hydroxylated anatase TiO₂(001) (4.7 terminal OH nm⁻²), reaction O-H* + Si2Cl6 → O-Si(SiCl3)Cl2* + HCl (first ligand exchange; SiCl3 = trichlorosilyl), in-plane supercell area 1.28 nm²
functional: r²SCAN+rVV10
remark: other bonds change too
change in zero-point energy from the separated reactants to the separated products: -0.09 eV

clean Ni(111), etch step XeF2(g) → F (on 3 Ni) + XeF (on 2 Ni) (XeF2 breaking its Xe-F bond), 0.83 nm² slab cell
functional: r²SCAN+rVV10
ΔZPE of reaction (separated reactants → product): -0.01 eV

amorphous MgSiO3, reaction Mg-O + HCl → Mg-Cl + H-O of one molecule with one Mg-O bond, at one 1.88 Å bond picked for a low product, with the attacked Mg bonded to 4 O, and the leaving O to 1 Si and 2 Mg at angles of 118° and 119° to the bond
functional: r²SCAN+rVV10
remark: a learned potential made the glass; other bonds change too; the molecule splits at another bond first; the attacked bond doesn't fully break
zero-point vibrational energy correction to the reaction energy (isolated molecule and bare glass as reactants): 0.14 eV

bare Ge(100), with buckled dimers (p(2×2)), reaction ZrCp(NMe2)3 → Zr(C5H5)(NMe2)2* + NMe2* (dissociative adsorption), 1.28 nm² cell
functional: r²SCAN+rVV10
ΔZPE of reaction (separated reactants → product): 0.03 eV

RuAl(110), terrace coverage 4.0 F/nm², etch step *RuF + *F → RuF2(g) (the Ru is an adatom, and takes F from the terrace), 1.00 nm² slab cell
functional: r²SCAN+rVV10
remark: r2SCAN+rVV10's magnetism here may be an artefact; the open-shell product is less sure
ΔZPE for the step to the separated products: -0.03 eV

(2×1)-reconstructed Si(100) carrying one Cl on every dimer atom, etch step (*Si)SiCl3 + *Si-Cl → *Si-*Si + SiCl4(g), where the two that stay were already bonded before the step (SiCl4 leaving, with a neighbour's Cl; once the site has reacted with 2 Cl2; Ge in place of one of the site's Si neighbours), 1.18 nm² slab cell
functional: r²SCAN+rVV10
remark: a ligand bridges two atoms, which the equation doesn't show; includes the strain of a crowded layer; other bonds change too
ΔZPE for the step to the separated products: -0.03 eV

bare Ta(110), reaction NMe2* → MeN=CH2* + H* (ligand's decomposition on a metal; following HNMe2 → NMe2* + H), 1.23 nm² cell
functional: r²SCAN+rVV10
remark: other bonds change too; the starting surface has a lower form
ΔE_ZPE of the reaction: -0.21 eV

amorphous HfO2 with 6.7 OH per nm², reaction O-H* + TaCl5 → O-TaCl4* + HCl (first ligand exchange), 1.19 nm² cell
functional: r²SCAN+rVV10
remark: one patch of a glass that a learned potential made
change in zero-point energy from the separated reactants to the separated products: -0.10 eV

hydrogenated amorphous silicon carbide (SiC:H) with 42% H (modelled as Si40C44H60), reaction Si-H + HBr → Si-Br + H2 of one molecule with one Si-H bond, at one 1.48 Å bond picked as typical, with the attacked Si bonded to 1 H, 1 C and 2 Si, and the leaving H to 1 Si
functional: r²SCAN+rVV10
remark: the glass is a bond-switching model; includes a lasting rearrangement of the glass
ZPE correction to the reaction energy (relative to the free gas and the empty glass, by-product removed to the gas phase): -0.09 eV

β-phase Si₃N₄ (101̄0) surface functionalized with NH₂ at 4.5 groups/nm² and NH at 4.5 groups/nm², etch step (*N)2SiF2 + HCl(g) → (*N)SiClF2 + *NH (HCl breaking the Si-N back bond; once the site has reacted with 1 HF), A_cell = 1.32 nm²
functional: r²SCAN+rVV10
ΔZPE of reaction, from isolated reactants to product: 0.14 eV

slab of AlN(101̄0) with one OH adsorbed at each top-layer Al site and one H at each top-layer N site, etch step *Al + *NH2 + HCl(g) → *Al-Cl + NH3(g) (HCl turning NH2 into NH3; once the site has reacted with 1 HCl), A_cell = 0.93 nm²
functional: r²SCAN+rVV10
remark: includes the relief of any strain from the step before; other bonds change too; the surface is metastable, as it has a lower form
ZPE(separated products) − ZPE(separated reactants): 0.02 eV

(101) face of α-cristobalite (SiO₂) bearing 4.9 single silanols (≡Si–OH) per square nanometre, reaction O-H* + Sn(iPr)(NMe2)3 → O-Sn(iPr)(NMe2)2* + HNMe2 (first ligand exchange), A_cell = 1.63 nm²
functional: r²SCAN+rVV10
remark: other bonds change too
ZPE(separated products) − ZPE(separated reactants): 0.05 eV

glassy LaAlO₃, reaction Al-O + H2S → Al-SH + H-O of one molecule with one Al-O bond, at a representative 1.72 Å Al–O bond, with the attacked Al coordinated by 4 O, and the leaving O by 1 Al and 2 La at 127° and 127° to that bond
functional: r²SCAN+rVV10
remark: a learned potential made the glass; other bonds change too; the molecule falls apart with no barrier; the attacked bond doesn't fully break; includes a lasting rearrangement of the glass
zero-point vibrational energy correction to the reaction energy (isolated molecule and bare glass as reactants): 0.20 eV

fluorinated bixbyite Y2O3(111), with 3.1 F per nm², ligand transfer F* + Al(CH3)3 → CH3* + AlF(CH3)2, which hands CH3 to a top Y atom (originally bonded to 3 O and 3 F), 1.94 nm² cell
functional: r²SCAN+rVV10
ΔE_ZPE for the reaction, from isolated reactants to isolated products: -0.03 eV

GaF3(01-12) with one added GaF3 unit, ligand transfer F* + Hacac → acac* + HF, which hands acac to the added Ga atom (originally bonded to 6 F), 2.01 nm² cell
functional: r²SCAN+rVV10
remark: the product has a lower form
ΔE_ZPE for the reaction, from isolated reactants to isolated products: -0.09 eV

bare β-Mo2N(001), etch step Cl2(g) → 2 Cl (each on 2 Mo) (Cl2 breaking its Cl-Cl bond), 1.44 nm² cell
functional: r²SCAN+rVV10
remark: r2SCAN+rVV10's magnetism here may be an artefact; the surface is metastable, as it has a lower form
ΔZPE of reaction (separated reactants → product): 0.03 eV